Cl atom transfer from adsorbed SiCl2F to the Si-terminated NbSi2(10-12) surface, leaving SiClF* was studied in RPBE//rev-vdW-DF2 (remark: not checked against measurements), where its ΔE of reaction with adsorbates at infinite separation equals -0.38 eV. Within transition-state theory on optB88-vdW//r2SCAN+rVV10, the reaction CoCp(CO)2 → Co(C5H5)(CO)* + CO* (CoCp(CO)2 = dicarbonyl(cyclopentadienyl)cobalt) at a full inhibitor layer of aniline (bound by aniline → C6H6N* + ½ H2; 1.9 per nm²), less one molecule per cell, on Ru (0001), bare (10 Pa gas pressure, 1.57 nm² cell) (remark: not checked against measurements; with estimated vibrations) is found to have an Arrhenius activation energy for reaction from the adsorbed state (250 °C) of 0.30 eV, a common logarithm of the forward reaction rate coefficient (per second, from the adsorbed state) at 250 °C of 10.1, a common logarithm of the rate coefficient for the reverse process (per second) at 250 °C of 5.5 and a lg(r_f / s⁻¹) per site, reverse reaction excluded, T = 250 °C of 4.2. An In atom (bonded to 5 O; to 6 O without the defect; 2.58 Å from the defect) at an O vacancy holding one H (charge -1; as H on metal; the missing O was bonded to 3 In and 1 Ga; nearest metals Ga at 1.9 Å, In at 2.6 Å, In at 2.7 Å, In at 3.1 Å and Ga at 3.2 Å) in amorphous InGaZnO4 of low density (5.53 g/cm³) was studied in LAK on r2SCAN geometries (remark: such values missed their lab check, which had only other elements; a learned potential made the glass; metals trap two of the electrons, and in HSE06 such forms are almost never as stable as charge +1; includes a lasting rearrangement of the glass), where its ¹¹⁵In quadrupolar coupling constant C_Q equals 237 MHz. Within r2SCAN, an O atom (bonded to 1 Ga and 3 Zn; 3.54 Å from the defect) at an O vacancy holding two H (charge +2; as one H on metal and a hydroxyl; the missing O was bonded to 1 In, 1 Ga and 2 Zn; nearest metals Ga at 1.9 Å, Zn at 2.0 Å, Zn at 2.2 Å, In at 3.1 Å and Ga at 3.5 Å) in amorphous indium gallium zinc oxide with an atomic ratio of In:Ga:Zn = 1:3:6 (remark: such values missed their lab check; a learned potential made the glass) is found to have a ¹⁷O quadrupole coupling constant (C_Q) of 1.96 MHz and a quadrupole asymmetry parameter η of 0.81.